Simulation summary

## Zr8N5 (P-4m2), (112) surface, slab: large
RPBE results
energy of adsorption of CO (GGA-RPBE): -2.954 eV